Computed values

Crystal  Case  Method  Remark  F-Al separation at the saddle point (bond formed in the reaction) [Å]  Nb-O separation at the saddle point (bond formed in the reaction) [Å]  Interatomic Nb-F distance in the activated complex (bond cleaved by the reaction) [Å]  Lower bound on the barrier's imaginary frequency along the reaction coordinate at the transition state [1/cm]
bare amorphous Al2O3  ligand transfer O* + NbF5 → O-NbF4* + F*, which hands F to a top Al atom (originally bonded to 3 O), 1.11 nm² cell  r2SCAN+rVV10  one patch of a glass that a learned potential made  1.67  1.88  3.27  43